First-principles data

H-terminated 4H-SiC(000-1) (one H per top C atom) after adsorption of 3.1 HCl per nm², 0.98 nm² cell by r²SCAN+rVV10 (remark: a rebuilt layer, which a real surface needn't reach; on the hexagonally stacked one of this polytype's two terraces) → Q_Bader (mean) of added H bound to 1 C -0.02 e, mean H-C bond length for added hydrogen bonded to 1 C 1.082 Å
Ge(100)-(2×1), with one Cl on each dimer atom, after replacing 3.1 Cl per nm² by F, 1.28 nm² cell by r²SCAN+rVV10 → Q_Bader (mean) of added F bound to 1 Ge -0.69 e, mean F-Ge bond length for added fluorine bonded to 1 Ge 1.737 Å